Computed values

| formula | space group | case | functional | result |
|---|---|---|---|---|
| Ca$_{3}$Al$_{2}$As$_{4}$ | C2/c | -2.4% biaxial strain in the (010) plane | DFT-HSE06 | maximum distance from Ca to its first-shell neighbors 3.725 Å; strain component in the direction normal to (010) 1.172 % |
| Ca$_{3}$SiO | Imma | +2% biaxial strain in the (001) plane | DFT-HSE06 | maximum distance from Ca to its first-shell neighbors 2.409 Å; strain component in the direction normal to (001) -0.844 % |
| tilasite (CaMgAsO$_{4}$F) | - | at 8 GPa | DFT-r2SCAN | maximum distance from Ca to its first-shell neighbors 2.572 Å; relative volume change -7.106 % |
| CaO$_{2}$ | C2/c | -4.5% biaxial strain in the (001) plane | DFT-r2SCAN | maximum distance from Ca to its first-shell neighbors 2.383 Å; strain component in the direction normal to (001) 3.296 % |